When silver on the cadmium site (Ag_Cd) in a sheet of cadmium(II) iodide (substituted fraction x = 1/12) is calculated with PBEsol, the E_vac − EF is 5.94 eV. We ran r2SCAN+D3(BJ) on Nb2V2CN3 (11-20) [P3m1] (d_slab = 5.8 Å) and found that its E_vac − EF is 3.83 eV. When BaAu3Bi3 (0001) [P6_3/m] (d_slab = 12.0 Å) is calculated with WC, the E_vac − EF is 3.49 eV. We ran LDA on NiCu4 (110) [I4/m] (d_slab = 11.9 Å) and found that its E_vac − EF is 4.77 eV. When D022 TaNi3 (100) [I4/mmm] (d_slab = 7.2 Å) is calculated with vdW-DF2, the E_vac − EF is 4.94 eV. When the (110) surface of La2AuCu [Pmn21] (7.9 Å film) is calculated with HSE06, the E_vac − EF is 2.90 eV. When PdNiF6 (10-10) [R-3] (d_slab = 7.1 Å) is calculated with r2SCAN, the E_vac − EF is 7.73 eV. When a sheet of Ta2Te2Se [C2/m] (2 monolayers) is calculated with HSE06+D3(BJ), the E_vac − EF is 4.93 eV. We ran v2-sregTM on dihafnium silicide (10-10) [P-62m] (d_slab = 6.3 Å) and found that its E_vac − EF is 4.07 eV. When MnCu2Al Heusler alloy (110) [Fm-3m] (d_slab = 4.1 Å) is calculated with HSE06, the E_vac − EF is 4.35 eV. We ran HSE06 on the (100) surface of CaFeSn3 [I4mm] (9.4 Å film) (remark: doubtful: the cells may differ in a second way, such as a distortion that only some of them made, so their differences needn't come from the stated change) and found that its E_vac − EF is 3.95 eV. We ran LDA on a (100) film of AgIn (about 13 Å thick (on the ordered crystal's own axes)) and found that its E_vac − EF is 4.27 eV.